Simulation summary

* Zr$_{3}$P (No. 82), (130) slab: r2SCAN work function 3.25 eV
* Ti$_{3}$P (No. 86), (120) slab: r2SCAN work function 3.31 eV